DFT results

Compound  Symmetry  System  Theory  Remark  Result  measured
cubic V$_{6}$RhSi  Pm$\bar{3}$, No. 200  silicon-site tin, 1 in 4  MS0  doubtful: it includes the strain energy of another functional's geometry  substitution energy E$_{sub}$ 1.08 eV  -
Au  Im-3m  (311) surface, 9.3 Å film  HSE06  doubtful: it includes the strain energy of another functional's geometry  surface energy γ 0.92 J/m^2  Au (Fm-3m): mean surface energy = 1.39 J/m² (at melting point)
orthorhombic In$_{5}$GaP$_{5}$Sb  Pmm2, No. 25  neutral vacant indium site (site 2 of 5), 24-atom cell, from the pure elements  r²SCAN+D3(BJ)-ATM  -  defect formation enthalpy ΔH$_{f}$ 2.62 eV  -
tetragonal PbSi$_{3}$  P$\bar{4}$m2, No. 115  lead-site indium, 1 in 8  LAK  doubtful: it includes the strain energy of another functional's geometry  substitution energy E$_{sub}$ -0.46 eV  -
rhombohedral Co$_{2}$AuSn$_{4}$  R$\bar{3}$m, No. 166  -  PBEsol  -  volume 19.0 Å^3/atom  -
(110)-oriented monoclinic Rb$_{2}$TcCl$_{2}$I$_{4}$ surface  C2/m, No. 12  12.2 Å film  MACE-MPA-0 (machine-learned potential)  -  surface energy γ 0.02 J/m^2  -
Li4ZnN2  R-3m  (11-20) surface, 7.2 Å film  LDA  -  valence band maximum below the vacuum level 4.09 eV  -
orthorhombic FeAs$_{2}$O  Pmc2$_{1}$, No. 26  neutral copper interstitial, 32-atom cell  HSE06  -  calculated widest gap in the density of states around E$_{F}$ 0.591 eV; calculated occupied-unoccupied gap 0.397 eV; total spin moment m$_{s}$ of the cell 1 Bohr magnetons; largest on-site spin moment 3.521 Bohr magnetons  -